DFT results

Compound; Case; Functional; Remark; Log10 of the net rate per site in s⁻¹, ignoring competing reactions (150 °C); Log10 of the net rate per site in s⁻¹, ignoring competing reactions (250 °C); Log10 of the net rate per site in s⁻¹, ignoring competing reactions (350 °C); Log10 of the net rate per site in s⁻¹, ignoring competing reactions (450 °C)
amorphous HfO2 with 6.7 OH per nm²; "reaction Hf(NEtMe)4 → HfC12H32N4(H)* (in which the surface's O-H bond parts, with what it took from the surface in brackets; Hf(NEtMe)4 = tetrakis(ethylmethylamido)hafnium), 1.19 nm² cell, gas at 10 Pa"; transition-state theory on r2SCAN+rVV10; "this method missed its lab check on sticking probabilities; crowded by its periodic images; includes a rearrangement of the surface; one patch of a glass that a learned potential made; the product can fall back, so it assumes a further step that takes 1 s; with estimated vibrations"; 4.1; 4.1; 3.6; 0.8